{"compound": "reduced-density amorphous InGaZnO₄ (ρ = 5.24 g cm⁻³)", "system": "Ga atom (bonded to 5 O; 3.01 Å from the defect) at interstitial H (charge -1; as a hydroxyl; nearest metals In at 2.6 Å, Zn at 2.6 Å, Ga at 3.0 Å, Ga at 3.0 Å and Ga at 3.1 Å)", "method": "r²SCAN", "remark": "such values missed their lab check; a learned potential made the glass; metals trap two of the electrons, and in HSE06 such forms are almost never as stable as charge +1", "NQCC C_Q for Ga-71 [MHz]": 14.6, "electric field gradient asymmetry parameter": 0.70}